Computed values

monoclinic MnV₅B₈ in C2, No. 5, -1.5% biaxial strain in the (100) plane
functional: rVV10
density of electronic states g(E) within roughly 0.4 eV on either side of the Fermi level: 0.489 states/eV per atom

Cu2GaBSe4 in Ama2
functional: r2SCAN meta-GGA
density of electronic states g(E) within roughly 0.4 eV on either side of the Fermi level: 0.074 states/eV per atom

tetragonal NbMoO₅ in P4/nmm, No. 129
functional: mBEEF
density of electronic states g(E) within roughly 0.4 eV on either side of the Fermi level: 0.344 states/eV per atom

orthorhombic TiMoGe in Pnma, No. 62, at 7.5 GPa
functional: HSE06 hybrid DFT
density of electronic states g(E) within roughly 0.4 eV on either side of the Fermi level: 0.351 states/eV per atom

monoclinic AgCu₃Se₂ in C2/m, No. 12
functional: DFT (PBEsol)
density of electronic states g(E) within roughly 0.4 eV on either side of the Fermi level: 0.142 states/eV per atom

Sc4SbTe3 in P2/c
functional: MS-B86bl
density of electronic states g(E) within roughly 0.4 eV on either side of the Fermi level: 0.608 states/eV per atom

Fe5PtNi6 in Cmmm
functional: DFT (PBEsol)
density of electronic states g(E) within roughly 0.4 eV on either side of the Fermi level: 0.881 states/eV per atom
spin polarization near E_F: -40.93 %
maximum spin magnetic moment on a single atom: 2.694 μB

triclinic HfTiV₂Se₂Te₆ in P1, No. 1, on the lattice of HfTiZr2Se2Te6
functional: rVV10
density of electronic states g(E) within roughly 0.4 eV on either side of the Fermi level: 0.669 states/eV per atom
spin polarization near E_F: 54.68 %
maximum spin magnetic moment on a single atom: 1.564 μB

cubic RhPdIn₂ in Fm3̄m, No. 225
functional: vdW-DF-C09
remark: doubtful
density of electronic states g(E) within roughly 0.4 eV on either side of the Fermi level: 0.554 states/eV per atom

MgAg2TeSe4 in Imma, +1% biaxial strain in the (010) plane, other dimensions held
functional: TM
remark: doubtful: the k-mesh, or the interpolation on it, may be too coarse
density of electronic states g(E) within roughly 0.4 eV on either side of the Fermi level: 0.315 states/eV per atom

L12 Ni₃Ge in Pm3̄m, No. 221
functional: HSE06 hybrid DFT
density of electronic states g(E) within roughly 0.4 eV on either side of the Fermi level: 0.441 states/eV per atom

trigonal ordered PtSe₁.₂Te₀.₈ in P3̄m1, No. 164
functional: r2SCAN+D3(BJ)
density of electronic states g(E) within roughly 0.4 eV on either side of the Fermi level: 0.333 states/eV per atom

tetragonal VRu₂Ga in P4₂/mmc, No. 131
functional: BLYP
remark: doubtful
density of electronic states g(E) within roughly 0.4 eV on either side of the Fermi level: 0.513 states/eV per atom

tetragonal Ba₃Mn₂S₆ in I4/mmm, No. 139, spins ferromagnetic
functional: BEEF-vdW
density of electronic states g(E) within roughly 0.4 eV on either side of the Fermi level: 0.298 states/eV per atom
spin polarization near E_F: 76.09 %
maximum spin magnetic moment on a single atom: 3.562 μB

monoclinic Au₃AlSbBi in P2₁/m, No. 11
functional: HSE06 hybrid DFT
density of electronic states g(E) within roughly 0.4 eV on either side of the Fermi level: 0.284 states/eV per atom

Ta3CuAu2Zn6 in Cmmm
functional: rMS-RPBEl
density of electronic states g(E) within roughly 0.4 eV on either side of the Fermi level: 0.368 states/eV per atom

tetragonal Ca₄Zn₂N₂BiSb in I4/mmm, No. 139
functional: vdW-DF3-opt1
density of electronic states g(E) within roughly 0.4 eV on either side of the Fermi level: 0.139 states/eV per atom

monoclinic W₂Mo₂NbCrC₆ in Cm, No. 8, -2.4% biaxial strain in the (001) plane
functional: LAK
density of electronic states g(E) within roughly 0.4 eV on either side of the Fermi level: 0.314 states/eV per atom

orthorhombic ScCoSiC in Pmc2₁, No. 26
functional: BEEF-vdW
density of electronic states g(E) within roughly 0.4 eV on either side of the Fermi level: 0.581 states/eV per atom

rhombohedral Ta₄ZrTe₁₀ in R3m, No. 160
functional: r2SCAN+rVV10
density of electronic states g(E) within roughly 0.4 eV on either side of the Fermi level: 0.634 states/eV per atom

monoclinic Ti₂Co₂SiGe in Pm, No. 6, Pm order with 42% unlike pairs
functional: r2SCAN meta-GGA
density of electronic states g(E) within roughly 0.4 eV on either side of the Fermi level: 0.708 states/eV per atom
ΔE relative to the Pmc21 ordered structure (25% unlike pairs): 0.002 meV atom⁻¹

tetragonal TaSi₅C₆ in P4̄m2, No. 115
functional: SCAN
density of electronic states g(E) within roughly 0.4 eV on either side of the Fermi level: 0.198 states/eV per atom

orthorhombic Zr₃Ti₃C₂N₄ in Pmm2, No. 25, +1.2% uniaxial strain along [010]
functional: r2SCAN meta-GGA
density of electronic states g(E) within roughly 0.4 eV on either side of the Fermi level: 0.334 states/eV per atom
energy relative to the unstrained structure: 2.350 meV atom⁻¹
uniaxial stress (tension positive): 5.487 GPa

TiCo4Ge6 in I-42m
functional: DFT (PBEsol)
remark: doubtful: the average over energy may be far from the value at the Fermi level itself, and can even change the other way
density of electronic states g(E) within roughly 0.4 eV on either side of the Fermi level: 0.609 states/eV per atom